{"formula": "barium lead iron oxide (BaPbFe2O6)", "sg": "P4/mmm", "xc": "r²SCAN", "volumetric mass density [g/cm3]": 7.72, "E_hull (compound itself excluded from the hull) [meV atom⁻¹]": 69, "E_coh per atom [eV per atom]": 4.88, "electronic density of states at the Fermi level N(E_F) [per eV per atom]": 0.12}
{"formula": "Ag12Te5S2", "sg": "P-3m1", "xc": "GGA-PBE", "volumetric mass density [g/cm3]": 7.47, "E_coh per atom [eV per atom]": 2.50, "electronic density of states at the Fermi level N(E_F) [per eV per atom]": 0.38}
{"formula": "Ta5Co3B", "sg": "P63/mcm", "xc": "GGA-PBE", "volumetric mass density [g/cm3]": 14.13, "E_hull (compound itself excluded from the hull) [meV atom⁻¹]": 111, "E_coh per atom [eV per atom]": 7.16, "electronic density of states at the Fermi level N(E_F) [per eV per atom]": 1.11}
{"formula": "Rb2SbBrCl4", "sg": "I4mm", "xc": "r2SCAN+rVV10", "volumetric mass density [g/cm3]": 3.31, "E_hull (compound itself excluded from the hull) [meV atom⁻¹]": 29, "E_coh per atom [eV per atom]": 3.02}
{"formula": "Nb4N3H2", "sg": "P-3m1", "xc": "r²SCAN", "volumetric mass density [g/cm3]": 7.90, "E_hull (compound itself excluded from the hull) [meV atom⁻¹]": 80, "E_coh per atom [eV per atom]": 5.87, "electronic density of states at the Fermi level N(E_F) [per eV per atom]": 0.34}
{"formula": "nickel germanide (Ni3Ge)", "sg": "Fm-3m", "xc": "r²SCAN", "volumetric mass density [g/cm3]": 9.32, "E_coh per atom [eV per atom]": 4.63, "electronic density of states at the Fermi level N(E_F) [per eV per atom]": 0.66}
{"formula": "Mn3NiC", "sg": "P-4m2", "xc": "GGA-PBE", "volumetric mass density [g/cm3]": 7.01, "E_hull (compound itself excluded from the hull) [meV atom⁻¹]": 148, "E_coh per atom [eV per atom]": 4.82, "electronic density of states at the Fermi level N(E_F) [per eV per atom]": 0.62}
{"formula": "B2O3", "sg": "C2", "xc": "r²SCAN", "volumetric mass density [g/cm3]": 2.39, "E_hull (compound itself excluded from the hull) [meV atom⁻¹]": 21, "E_coh per atom [eV per atom]": 6.70, "experiment": "B2O3 (amorphous): density 1.8 g/cm³; B2O3 (phase not stated): cohesive energy 3145.7 kJ/mol (298 K, enthalpy of atomisation at 298.15 K)"}
{"formula": "Cs2CaICl3", "sg": "Cmcm", "xc": "r2SCAN+rVV10", "volumetric mass density [g/cm3]": 3.41, "E_hull (compound itself excluded from the hull) [meV atom⁻¹]": 24, "E_coh per atom [eV per atom]": 3.72}
{"formula": "bismuth uranium tantalum oxide (BiUTaO6)", "sg": "Pc", "xc": "r²SCAN", "volumetric mass density [g/cm3]": 9.84, "E_hull (compound itself excluded from the hull) [meV atom⁻¹]": 77, "E_coh per atom [eV per atom]": 6.42}
{"formula": "(H3O)F", "sg": "Pnma", "xc": "r2SCAN+rVV10", "volumetric mass density [g/cm3]": 1.72, "E_hull (compound itself excluded from the hull) [meV atom⁻¹]": 7, "E_coh per atom [eV per atom]": 3.51}
{"formula": "magnesium nickel oxide (MgNi2O4)", "sg": "I4_1/amd", "xc": "r²SCAN", "volumetric mass density [g/cm3]": 4.93, "E_coh per atom [eV per atom]": 4.81, "electronic density of states at the Fermi level N(E_F) [per eV per atom]": 0.03}